{"compound": "La5CTe4", "space_group": "I4", "method": "r²SCAN+rVV10", "ρ × λ (worst axis) [×10⁻¹⁶ Ω m²]": 25.0}
{"compound": "Er2MgS4 (erbium magnesium sulfide)", "space_group": "Fd-3m", "method": "r²SCAN", "remark": "4f levels left out", "E above hull [meV atom⁻¹]": 0.0, "density [g/cm3]": 4.80, "measured": "Er2MgS4 (MnY2S4 type, Cmc21): density = 5.47 g/cm³ (X-ray)"}